Computed values

Co2 Cu1 Ta1(11-20) (space group P3m1, trigonal), 4.0 Å slab; PBE; total magnetic moment per atom: 0.79 μB/atom
Ge2 La1 O8 Ta1 (space group I-4m2, tetragonal); SevenNet-l3i5 (machine-learned potential); Voigt–Reuss–Hill shear modulus: 58.39 GPa; Hill-averaged Young's modulus: 156.4 GPa; elastic constant C11: 274.8 GPa; elastic constant C12: 60.57 GPa; elastic constant C13: 112.9 GPa; elastic constant C33: 372.8 GPa
wurtzite InN (space group P63mc), (10-10) surface, 6.1 Å film; PBEsol; CBM depth below vacuum: 4.62 eV [measured: InN (P63mc): electron affinity = 5.8 eV]
Ir1 Ni1 Si2 (space group Pmn2_1, orthorhombic); MACE-MPA-0 (machine-learned potential); V/N: 13.4 Å³ per atom